r2SCAN gives O_i point defect near the interface of a-HfO2 on a-Al2O3 (0.9 Å into the amorphous HfO2 from interface 1, bonded to 1 Hf + 1 O at charge +2, bonded to 2 Al + 1 Hf at charge -2) (remark: one site in one model; shallow levels aren't counted; includes a wider rearrangement of the stack; its depth differs with its charge) a stable charge with the Fermi level at the VBM of amorphous HfO2 of 2 e and a stable charge with the Fermi level at the CBM of amorphous HfO2 of -2 e.
r2SCAN predicts that a Ta_Zr-La_Zr pair in monoclinic zirconia (global-minimum configuration found for each charge state) (remark: not checked against measurements) has a lowest principal value of the elastic dipole (positive if it expands the crystal) (charge 0) of 5.9 eV, a middle principal value of the elastic dipole (positive if it expands the crystal) (charge 0) of 12.9 eV and a highest principal value of the elastic dipole (positive if it expands the crystal) (charge 0) of 16.1 eV.
PBE0-D3(BJ)/SMD//B3LYP-D4 predicts that the aqueous cleavage of the In-O bond of [In(OH)3-OSi(OH)3]⁻ (a cluster model of a silicate of In) by H2O2 (keeping its O-O bond) (3 additional explicit H₂O, etchant at 1 mol L⁻¹, path starting with binding of the new group at the metal center) (remark: this method missed its lab check; the metal has fewer neighbors than in many solids, so may react far more easily than its film; the metal may hold too few waters; ωB97M-V's barriers on metals are below measured ones; forms with a further bridge, which can be much lower, were left out) has a Gibbs energy barrier at 25 °C (largest rise from the reactants or any minimum reached first) of 31.2 kJ/mol and a log10 of the Eyring rate per bond in s⁻¹ (25 °C, 1 mol/L of etchant) of 7.3.
r2SCAN on HSE06 geometries gives Mg_Ge in alpha-quartz germanium dioxide (charge -1, spin 1/2, about C2 symmetry, nucleus: O with 1 Ge at 1.74 Å and 1 Mg at 1.96 Å, with the most spin, mean of 2 alike) a quadrupole coupling eQVzz/h of ¹⁷O of 7.77 MHz and a net spin on the atom (in its Voronoi cell) of 0.464 electrons.
r2SCAN gives an extra Mn atom in hydrogenated amorphous silicon carbonitride (SiCN:H) with 39% H (charge +1, mean over cells' lowest sites) (remark: this method missed its lab check; the glass is a bond-switching model) a distance from Mn to its nearest atom of 1.92 Å.
r2SCAN+rVV10 gives SnS2 (tin disulfide) [P-3m1] (1T phase, [10-10] uniaxial tensile loading, remaining stresses relaxed to zero) (remark: past the first instability in r2SCAN+rVV10) a gap between the layers (at 15% tensile strain) of 2.833 Å, a gap between the layers (at 17.5% tensile strain) of 2.797 Å, a gap between the layers (at 18.8% tensile strain) of 2.776 Å and a gap between the layers (at 20% tensile strain) of 2.785 Å.
harmonic transition-state theory on RPBE//rev-vdW-DF2 predicts that the reaction SiCl3N(CH3)2* → N(CH3)2* + SiCl3* on Ni/Si-terminated NiSi(010) (axes b < a < c) (remark: a lower path, on which other bonds change too, may exist; only an estimate, as no saddle converged; the reactant is unbound in this method, so this means little) has a log10 of the forward rate constant in s⁻¹ (200 °C) of 4.1, a log10 of the forward rate constant in s⁻¹ (300 °C) of 5.4 and a log10 of the forward rate constant in s⁻¹ (400 °C) of 6.2.
r2SCAN on r2SCAN+rVV10 geometries gives a C atom (in CH3; bonded to 3 H, and to Pd of the surface; one of 2 alike) of reacted InMe3 (split into CH3In (on Pd) and 2 × CH3 (on Pd)) on clean Pd(111) (adsorbed at a surface density of 0.95 × 10¹⁴ per cm²) (remark: other products may be lower) a Bader charge of C (ground state) of -0.12 e, a Bader charge of C (with the core hole, counting its charge) of -1.09 e, an adsorbate's gain of Bader electrons with the core hole (which overstates the charge transfer) of 0.82 and a range of the initial-state C 1s shifts over the like atoms (highest less lowest) of 0.06 eV.
LC-ωPBE-D3(BJ)/SMD//B3LYP-D4 gives the aqueous-phase hydrolysis of the Ge-Si linkage by water in the GeH2F-SiH3 cluster representing SiGe (pure water, 3 explicit water molecules added, direct reaction, no adduct formed) (remark: this method missed its lab check; the change with temperature is unreliable; ωB97M-V's barriers for Ge and SiGe are far above those from measured etch rates) a log10 of the Eyring rate per bond in s⁻¹ (80 °C, in pure water) of -13.7 and a log10 of the Eyring rate per bond in s⁻¹ (160 °C, in pure water) of -10.2.
HSE06 predicts that Pb_Hf in baddeleyite-type hafnium oxide (charge -1, spin 1/2, about C1 symmetry, nucleus: O with 2 Hf at 1.99 to 2.08 Å and 1 Pb at 2.18 Å, 2.18 Å from the atom with the most spin) (remark: this charge is never the stable one) has a principal ¹⁷O hyperfine value (smallest in size) of -49.5 MHz, a principal ¹⁷O hyperfine value (middle in size) of -49.7 MHz, a principal ¹⁷O hyperfine value (largest in size) of -95.9 MHz and a core-polarization part of the isotropic ¹⁷O hyperfine coupling of 12.2 MHz.
r2SCAN predicts that an O atom (bonded to 2 In and 1 Zn; 3.32 Å from the defect) at an O vacancy with one H 2.7 Å away (charge -1; as H on metal; the missing O was bonded to 3 In and 1 Zn; the metals nearest to the vacant site are In at 1.5 Å, In at 2.1 Å, Zn at 2.2 Å, In at 2.4 Å and In at 3.7 Å) in amorphous InZnO_x (In/Zn = 2/1) (remark: not checked against measurements; a learned potential made the glass; it may ionize in a larger cell; metals trap two of the electrons, and in HSE06 such forms are almost never as stable as charge +1; without the cell's charged background, about 0.2 eV higher per unit of positive charge; with the core hole its sign may differ) has an initial-state O 1s binding-energy shift (relative to its element's mean in the defect-free film) of -0.22 eV and an initial-state O 1s binding-energy shift (relative to the same atom without the defect) of -0.24 eV.
DD-PBE0 on HSE06 geometries predicts that Rh_i in 4H-silicon carbide (4H polytype, charge +1, spin 1, about C3v symmetry, nucleus: Si with 4 C at 1.79 to 2.04 Å and 1 Rh at 2.17 Å, 2.17 Å from the atom with the most spin, mean of 3 alike) (remark: the ground state is unsure) has a net spin on the atom (in its Voronoi cell) of 0.041 electrons.
r2SCAN predicts that a Zn atom (bonded to 4 O; 3.70 Å from the defect) at an O vacancy (charge 0; the missing O was bonded to 1 Ga and 2 Zn; nearest metals Ga at 1.5 Å, Zn at 1.5 Å, Zn at 1.8 Å, Ga at 3.1 Å and Zn at 3.2 Å) in amorphous GaZnO_x (Ga/Zn = 1/5) (remark: such values missed their lab check; a learned potential made the glass) has a quadrupole coupling C_Q of ⁶⁷Zn of 31.5 MHz and a field-gradient asymmetry η of 0.28.
r2SCAN ΔSCF on HSE06 geometries predicts that an N atom (bonded to 1 Al at 1.79 Å and 3 Ga at 1.88 to 2.24 Å; 2.2 Å from the defect's centre; 1.5 Å into the Al0.25Ga0.75N from the interface at the metal face (0001) of Al0.25Ga0.75N) at a Ga dangling bond (backed by three N) (charge -1; 0.2 Å into the Al0.25Ga0.75N from the interface at the metal face (0001) of Al0.25Ga0.75N) in a stack of SiO2 on the polar faces of Al0.25Ga0.75N (remark: atoms' shifts narrowly missed their lab check; one small model of the interface) has a core-level N 1s binding-energy shift (relative to the mean line inside the Al0.25Ga0.75N without the defect) of -1.41 eV.
rev-vdW-DF2 predicts that CN on the Al/Co-terminated (110) surface of CoAl at an initial Al(CH3) coverage of 6.6 nm⁻² (surface cell area 0.91 nm²) (remark: the program warned about an electronic state) has a shortest bond from adsorbate C to surface Co of 1.82 Å, a shortest bond from adsorbate C to surface Al of 2.28 Å and a C-N bond length within the adsorbate of 1.21 Å.
rev-vdW-DF2 predicts that the band of the antisymmetric deformation of CH3 bonded to N (the higher in wavenumber of 2 such; 2 modes per cell) at the reacting site after the step SiMe3(NMe2) → SiMe3* + NMe2* on clean W(110) (cell area 1.1 nm²) (remark: not checked against measurements; the product may have lower forms) has an infrared intensity (per cell, field normal to the surface) of 6.1 km/mol.
LAK on r2SCAN geometries predicts that an O atom (bonded to 3 Ga; 3.27 Å from the defect) at interstitial H (charge +1; as a hydroxyl; nearest metals Ga at 2.4 Å, Ga at 2.5 Å, Ga at 2.7 Å, Ga at 2.7 Å and In at 3.5 Å) in amorphous InGaO_x (In/Ga = 1/5) (remark: such values missed their lab check; a learned potential made the glass; includes a lasting rearrangement of the glass) has a quadrupole coupling C_Q of ¹⁷O of 4.50 MHz.
HSE06 on HSE06+D3(BJ) geometries gives an O atom (bonded to 3 Hf at 2.07 to 2.24 Å; 0.0 Å from the defect's centre; 1.5 Å into the amorphous HfO2 from the interface) at an O dangling bond (backed by three Hf) (charge -1; 1.5 Å into the amorphous HfO2 from the interface) in a stack of single-layer MoS2 with an amorphous HfO2 overlayer (remark: one small model of the interface) an intrinsic-atomic-orbital (IAO) charge of O (ground state) of -0.82 e.
ωB97X-D3(BJ) predicts that gaseous Rh(acac)(NH2)2(cod) (acac: acetylacetonate, cod: 1,5-cyclooctadiene) has a dipole moment of 3.93 D.
r2SCAN+rVV10 gives Ta,N-codoped t-Hf0.5Zr0.5O2 (P42/nmc) with 12.5% Ta on the cation sublattice and 6.25% N on the anion sublattice (stress-free, Hf14Zr14Ta4O60N4 SQS supercell, one configuration) an effective coordination number of Ta of 5.4, a mean bond length of Ta of 2.007 Å, an effective coordination number of Hf of 6.6, a mean bond length of Hf of 2.135 Å, an effective coordination number of Zr of 6.6 and a mean bond length of Zr of 2.150 Å.
LDA predicts that perovskite (BaTiO3)_8 containing 2 substitutional Pb at Ba positions (one special quasirandom structure, relaxed to σ = 0, space group Cm, pseudocubic a ≤ b ≤ c, single-domain, T = 0 K, constant strain) (remark: the same calculation in r2SCAN+rVV10 missed its lab check; the cell is polar, so this may be a frozen ferroelectric's response) has a mean static permittivity of 202, a static permittivity along a of 271, a static permittivity along b of 271 and a static permittivity along c of 64.8.
ωB97M-V/SMD//B3LYP-D4 gives F⁻-induced Si–O bond scission in the SiO2 model cluster Si(OH)2F-OSi(OH)3 in water (no further explicit solvent waters, etchant at 1 M, associative pathway) (remark: this method missed its lab check; with so few waters the barrier may be far off) a gas-phase electronic part of the Gibbs energy barrier at 25 °C of 57.5 kJ/mol, a continuum solvation part of the Gibbs energy barrier at 25 °C of 12.3 kJ/mol, a zero-point part of the Gibbs energy barrier at 25 °C of -2.9 kJ/mol, a thermal enthalpy part of the Gibbs energy barrier at 25 °C of -1.3 kJ/mol and an entropic (-TΔS) part of the Gibbs energy barrier at 25 °C of 2.3 kJ/mol.
r2SCAN+rVV10 predicts that the reaction Y-O + NH3 → Y-NH2 + H-O of one molecule with one Y-O bond in glassy Y2Si2O7 (reaction at one typical 2.3 Å bond, where the attacked Y has 7 O ligands and the departing O binds 4 Y at 98°, 105° and 125° to that bond) (remark: barely checked against measurements; a learned potential made the glass; other bonds change too; probably about 0.2 eV too low, to judge by coupled cluster on molecules; the search is unsure in glasses with a metal; the attacked bond doesn't fully break) has a transition-state energy (relative to the free gas and the empty glass) of 2.39 eV and an activation barrier (from the molecule's lowest state beside the bond) of 2.76 eV.
transition-state theory on HSE06-D3(BJ)//r2SCAN+rVV10 with a CCSD(T) cluster correction predicts that the reaction O-SiH2(SiH3)* + H2O → O-SiH2(OH)* + SiH4 (co-reactant's ligand exchange; following O-H* + Si3H8 → O-SiH2(SiH3)* + SiH4; the grafted Si is bonded to one O of the surface) on α-cristobalite SiO2(101) slab with 4.9 single Si–OH groups per square nanometer of surface (1.63 nm² supercell) (remark: r2SCAN+rVV10 missed its lab check on barriers) has a log10 of the rate constant of crossing the barrier in s⁻¹ (from the adsorbed state, 300 °C) of -3.1 and a log10 of the rate constant of crossing the barrier in s⁻¹ (from the adsorbed state, 400 °C) of -1.0.